Simulation summary

α-cristobalite SiO2(101) with 4.9 single silanols per nm², band of the Si-O stretch of OH bonded to Si (mixed with the bend of OH bonded to Si; motion of the slab's own bonds; 8 modes per cell) at the reacting site before the step O-H* + HfCl4 → O-HfCl3* + HCl, 1.6 nm² cell
functional: GGA-PBEsol
mean length of the stretching bonds: 1.641 Å